Calculated properties

Within a mean-field microkinetic model on r2SCAN+rVV10//rev-vdW-DF2 (worse than guessing on published processes), thermally activated ALD of MoSi$_{2}$ on the silicon-terminated (10$\bar{1}$1) plane of its hexagonal form, dosing MoI$_{4}$ and then Si$_{3}$H$_{8}$ (doses: 10 Pa for 2 s then 100 Pa for 10 s, with 5 s purges) (remark: this model missed its lab check; growth from the precursor alone may be false; saturation is unsure, as dense layers rebuild the surface; self-limited growth, off the film's composition) is found to have a net growth per cycle of molybdenum at a deposition temperature of 200 °C of 1.6 atoms/nm² and a net growth per cycle of silicon at a deposition temperature of 200 °C of 0.95 atoms/nm².